1. a-InGaZnO4 obtained at a quenching rate of 3 K ps⁻¹, O atom (neighbours Ga at 1.84 Å (which has 4 O), Zn at 1.99 Å (4 O), Zn at 2.05 Å (4 O), Zn at 2.10 Å (4 O)), sample 3, generated by quenching, no defect introduced: r2SCAN (remark: not checked against measurements; a learned potential made the glass) O 1s binding energy shift in the initial-state approximation, relative to the O mean in the pristine film 0.35 eV